Calculations on Zr3PdPt2Zn3In3 [Imm2] with r2SCAN+D3(BJ)-ATM (remark: doubtful: it includes the strain energy of another functional's geometry) yield an alloy formation enthalpy from the F-43m parent compounds ZrPtZnIn and ZrPdZnIn of -1.521 meV/atom.